Computed values

Crystal; Case; Method; Adsorption energy E_ads (negative = exothermic) [eV]
CH4/α-MoO3(010) (clean surface); intact molecule, surface coverage 0.77 nm^-2; HSE06-D3//r2SCAN+rVV10; -0.12